First-principles data

| Crystal | System | Functional | Remark | Sublimation entropy at 298 K and 1 bar [J/(mol K)] |
|---|---|---|---|---|
| formation of gas-phase Cu(OAc) from crystalline Cu(OAc) | crystallizing as chains in P21/m, with Z = 4 for the primitive cell | rev-vdW-DF2 | this method missed its lab check on differences between like compounds; probably too high, as the crystal has no thermal expansion or disorder; a free molecule has an imaginary mode | 201 |
| sublimation Ga2(NHtBu)2Cl4(s) → Ga2(NHtBu)2Cl4(g) | crystalline molecular solid, P21/c symmetry, primitive-cell Z = 2 | rev-vdW-DF2 | this method missed its lab check on differences between like compounds; probably too high, as the crystal has no thermal expansion or disorder; a very soft mode may overstate the entropy and pressure | 227 |
| solid Al(thf)Br3 | molecular crystal, space group P21, an ordered model of a disordered crystal | rev-vdW-DF2 | this method missed its lab check on differences between like compounds; probably too high, as the crystal has no thermal expansion or disorder | 197 |
| the sublimation 2 HfCl4(s) → Hf2Cl8(g) | chain structure, space group P2/c, 2 formula units per primitive cell | rev-vdW-DF2 | this method missed its lab check on differences between like compounds; probably too high, as the crystal has no thermal expansion or disorder | 259 |
| solid Sn(C6H11S)4 (C6H11S has SMILES [S-]C1CCCCC1) | crystalline molecular solid, P42/n symmetry, primitive-cell Z = 2 | rev-vdW-DF2 | this method missed its lab check on differences between like compounds; probably too high, as the crystal has no thermal expansion or disorder; a very soft mode may overstate the entropy and pressure | 322 |
| sublimation 1/2 Hf2(C6H18N4Si)2(NMe2)4(s) → HfC10H30N6Si(g) (C6H18N4Si has SMILES CN(C)[Si]([N-2])(N(C)C)N(C)C) | crystalline molecular solid, P21/c symmetry, primitive-cell Z = 2 | rev-vdW-DF2 | this method missed its lab check on differences between like compounds; probably too high, as the crystal has no thermal expansion or disorder | 280 |
| solid Cu(C8H14NO)2 (C8H14NO has SMILES CC([O-])=CC(C)=NC(C)C) | molecular crystal, space group C2/c, 2 formula units per primitive cell | rev-vdW-DF2 | this method missed its lab check on differences between like compounds; probably too high, as the crystal has no thermal expansion or disorder | 234 |
| Al(C2H7N)H3 in the solid state (where C2H7N has the SMILES string CNC) | crystalline molecular solid, P21/c symmetry, primitive-cell Z = 4 | rev-vdW-DF2 | this method missed its lab check on differences between like compounds; probably too high, as the crystal has no thermal expansion or disorder | 184 |
| solid Ga(iPr-amd)3 | molecular crystal, space group R3, 1 formula unit per primitive cell, hypothetical packing copied from the In analogue, an ordered model of a disordered crystal | rev-vdW-DF2 | this method missed its lab check on differences between like compounds; probably too high, as the crystal has no thermal expansion or disorder | 263 |
| solid Ti(C4H9Se)2(C5H5)2 (C4H9Se has SMILES CC(C)(C)[Se-]) | crystalline molecular solid, C2/c, 2 formula units per primitive unit cell, crystallographic disorder removed in the model | rev-vdW-DF2 | this method missed its lab check on differences between like compounds; probably too high, as the crystal has no thermal expansion or disorder | 198 |
| solid Ga(C3H9As)I3 (C3H9As has SMILES C[As](C)C) | molecular crystal, space group P-1 | rev-vdW-DF2 | this method missed its lab check on differences between like compounds; probably too high, as the crystal has no thermal expansion or disorder | 210 |
| solid Co(C8H12)(C9H7) (C8H12 has SMILES CC1=C(C)C(C)=C1C, C9H7 has SMILES c1cc[c-]2cccc2c1) | molecular crystal, space group P21, 2 formula units per primitive cell | rev-vdW-DF2 | this method missed its lab check on differences between like compounds; probably too high, as the crystal has no thermal expansion or disorder; a very soft mode may overstate the entropy and pressure | 224 |
| solid Ru(acac)3 | molecular crystal, space group P21/c, 4 formula units per primitive cell, an ordered model of a disordered crystal | rev-vdW-DF2 | this method missed its lab check on differences between like compounds; probably too high, as the crystal has no thermal expansion or disorder; the crystal's vibrations may need more k-points | 270 |
| reaction (1/2) Sn2F4(cr) → SnF2(g) | molecules joined by long bonds, space group C2/c, 4 formula units per primitive cell | rev-vdW-DF2 | this method missed its lab check on differences between like compounds; probably too high, as the crystal has no thermal expansion or disorder | 176 |
| sublimation Cu2(C7H12N3)2(s) → Cu2(C7H12N3)2(g) (C7H12N3 has SMILES C1CN=C2[N-]CCCN2C1) | crystalline molecular solid, P21/c symmetry, primitive-cell Z = 2 | rev-vdW-DF2 | this method missed its lab check on differences between like compounds; probably too high, as the crystal has no thermal expansion or disorder; a very soft mode may overstate the entropy and pressure | 240 |
| solid Pb(Me)4 | molecular crystal, space group Pa-3, 8 formula units per primitive cell | rev-vdW-DF2 | this method missed its lab check on differences between like compounds; probably too high, as the crystal has no thermal expansion or disorder; the crystal has an imaginary mode | 176 |